CdZnSe₂ (space group R3m), -2% equibiaxial strain in (0001) / Stillinger-Weber (force field) / energy difference ΔE with respect to the unstrained lattice 8.331 meV/atom / average in-plane normal stress (+ tensile, − compressive) -2.663 GPa
NbSi₄C₅ (space group P3m1) / r²SCAN / electronic density of states near the Fermi level (within about 0.2 eV) 0.314 states/eV per atom